rev-vdW-DF2 predicts that Si(CH3)3(OC(CH3)(CHC(CH3)(O))) adsorbed on the Ni(111) surface has a shortest bond from adsorbate C to surface Ni of 1.96 Å, a shortest bond from adsorbate O to surface Ni of 2.01 Å, a longest C-C bond length within the adsorbate of 1.51 Å, a longest C-O bond length within the adsorbate of 1.41 Å, a O-Si bond length within the adsorbate of 1.73 Å and a longest Si-C bond length within the adsorbate of 1.87 Å.